Calculated properties

CsAg3TiSe4 (P-43m) was studied in r2SCAN+rVV10, where its electron effective mass mn* (density of states) equals 0.46 m₀, its electron effective density of states (Nc) at room temperature equals 7.9e+18 per cm³, its energy difference between the first and second conduction bands equals 0.33 eV, its mh* equals 0.82 m₀, its effective hole mass for density of states calculations equals 2.1 m₀ and its effective DOS Nv (T = 300 K) equals 7.6e+19 per cm³.

the silver vanadium chloride AgVCl₅ (C2/c, #15) was studied in r2SCAN+U+rVV10, where its electron effective mass mn* (density of states) equals 2.9 m₀, its electron effective density of states (Nc) at room temperature equals 1.3e+20 per cm³, its gap to the next-higher conduction band in the same spin channel equals 0.05 eV, its absolute energy difference between the majority- and minority-spin conduction band edges equals 0.94 eV, its mh* equals 2.0 m₀ and its effective hole mass for density of states calculations equals 3.3 m₀.